| Crystal | Space group | System | Method | Result | expt. |
|---|---|---|---|---|---|
| Ta2Nb6B(041) surface | Cmcm | - | r2SCAN | work function 3.66 eV | - |
| LiNb6Ir(110) surface | Pm-3 | - | r2SCAN | surface energy 2.44 J/m2 | - |
| Pt5Si3 | C2/m | - | r2SCAN | density 13.08 g/cm³; energy above competing phases 88 meV/atom; cohesive energy 5.96 eV/atom; states at Fermi level 0.22 per eV per atom | - |
| (NO)(PF6) | P1 | - | BSE on r2SCAN | linear dichroism of the O K edge 15.52 Mb; depth of the O K edge's first peak under the conduction band by the Bethe-Salpeter equation 8.0 eV | - |
| Cu9Cd3SnAs3S13 | R3 | - | r2SCAN | shear modulus 26 GPa; Young's modulus 68 GPa | - |
| TiS2 | R-3m | (0001) surface | r2SCAN+D4 | surface energy 0.13 J/m2 | - |
| Mg2AlTaO6 | R3 | temperature: 300 | Boltzmann equation in PET-MAD, on a structure that the potential relaxed and DFT didn't | mean lattice thermal conductivity at 300 K by the Boltzmann equation in a learned potential 8.48 W/(m K); lattice thermal conductivity in its best direction at 300 K by the Boltzmann equation in a learned potential 8.82 W/(m K); lattice thermal conductivity in its worst direction at 300 K by the Boltzmann equation in a learned potential 7.80 W/(m K); ratio of the best direction's lattice thermal conductivity to the worst's at 300 K by the Boltzmann equation in a learned potential 1.13; mean lattice thermal conductivity with one isotope of each element at 300 K by the Boltzmann equation in a learned potential 8.53 W/(m K); mean width of the phonons, as a share of their frequency, at 300 K by the Boltzmann equation in a learned potential 1.41 % | - |
| La2Si7C5N4F2 | Pca21 | temperature: 300 | Boltzmann equation in PET-MAD, on a structure that the potential relaxed and DFT didn't | mean lattice thermal conductivity at 300 K by the Boltzmann equation in a learned potential 10.86 W/(m K); mean lattice thermal conductivity with one isotope of each element at 300 K by the Boltzmann equation in a learned potential 11.44 W/(m K); mean width of the phonons, as a share of their frequency, at 300 K by the Boltzmann equation in a learned potential 0.96 %; share of the lattice thermal conductivity that is tunnelling between modes at 300 K by the Boltzmann equation in a learned potential 9.39 %; share of the heat-carrying phonons' scattering that is by four-phonon collisions at 300 K by the Boltzmann equation in a learned potential 4.0 %; free path beyond which half of the heat is carried at 300 K by the Boltzmann equation in a learned potential 21.7 nm | - |
| Mn2Si13C11N4 | Cmc2_1 | - | r2SCAN | bulk modulus 215 GPa | - |
| zinc blende InSb | F-43m | - | Meep, on r2SCAN+rVV10 with the gap of HSE06 | wire-grid extinction ratio at 193 nm 10.6 dB; wire-grid transmittance at 193 nm 29 % | - |
| BeTaBO5 | P2_1/c | - | r2SCAN with the gap of HSE06, with independent particles | highest principal long-wave refractive index 2.09; energy of the single oscillator that stands for its dispersion 9.0 eV | - |
| As2O5 | C2/c | - | HSE06 | formation energy -1.09 eV/atom | As2O5 (P212121): formation enthalpy = -221.1 kcal/mol (298 K) |
| Hf2Os4SnGe | R-3m | - | r2SCAN | density 16.95 g/cm³; energy above competing phases 132 meV/atom; cohesive energy 6.84 eV/atom | - |
| LuHfAu4(112) surface | P4/mmm | - | r2SCAN | surface energy 1.55 J/m2 | - |
| BaHgGeSe4 | Ama2 | - | phonons at Γ and the response to a field (r2SCAN+rVV10) | static permittivity, as AMSET was given it 12.8; polar phonon's effective energy 12 meV | - |
| ThVO4Br | P-1 | - | r2SCAN+rVV10 | density 5.75 g/cm³; cohesive energy 6.50 eV/atom | - |
| HfAl2Ge | I4/mmm | (112) surface | r2SCAN | work function 4.31 eV | - |
| LaReN2 | I-42d | - | r2SCAN | net magnetic moment 0.00 μB/atom | - |
| Cs11BaYZr5As12 | P1 | - | r2SCAN | formation energy -0.92 eV/atom | - |
| Cs2RbFeF6 | Fm-3m | - | HSE06 with independent particles, at long wavelengths | long-wave birefringence by independent particles on HSE06's bands 0.000; long-wave refractive index by independent particles on HSE06's bands 1.51 | - |
| ScTi2N2 | P-3m1 | - | r2SCAN+D4 | volume 12.0 Å³/atom | - |
| Sn4As3Te | R-3m | - | rev-vdW-DF2 | formation energy -0.12 eV/atom | - |
| Li6SrCa6 | Immm | - | r2SCAN | bulk modulus 15 GPa | - |
| LiZnBS3 | Cc | - | r2SCAN | density 2.74 g/cm³; energy above competing phases 64 meV/atom; cohesive energy 3.89 eV/atom | - |
| CaB2C2 | I4/mcm | - | r2SCAN | shear modulus 103 GPa; Young's modulus 248 GPa | - |
| In2S3 | Fddd | temperature: 300, bands: hse06, carriers: electrons, doping: 19 | strained cells' levels (r2SCAN, without spin-orbit coupling) | electrons' deformation potential 0.7 eV | - |
| LiBaSb | P6_3/mmc | gap: HSE06, wavelength: 450, period: 123, width: 37, height: 185 | r2SCAN with the gap of HSE06, with independent particles | film's refractive index n at 450 nm 3.45; film's extinction coefficient k at 450 nm 1.79 | - |
| MgZn4S5 | Imm2 | - | r2SCAN+rVV10 | density 3.71 g/cm³; energy above competing phases 20 meV/atom; cohesive energy 3.49 eV/atom | - |
| BiMgZnAlTe2 | P3m1 | - | r2SCAN+rVV10 | formation energy -0.48 eV/atom | - |
| Al2GeTe | I-42d | carriers: holes | PBEsol, with HSE06's band energies | acoustic phonons' share of the holes' resistance, to the nearest 5% 5 %; holes' density-of-states mass on HSE06's bands 0.38 mₑ | - |
| Cu9Sc5Se12 | P2 | - | r2SCAN+rVV10 | density 5.78 g/cm³; energy above competing phases 29 meV/atom; cohesive energy 4.49 eV/atom | - |
| FeCo2Si6 | I4/mmm | - | r2SCAN | shear modulus 63 GPa; Young's modulus 169 GPa | - |